First-principles data

YAgPb₂S₄ (P2/m, No. 10) (with the lattice vectors of YAgSn₂S₄) was studied in r2SCAN (remark: without LO-TO splitting), where its highest phonon wavenumber at q = 0 (without LO–TO splitting) equals 295 cm-1.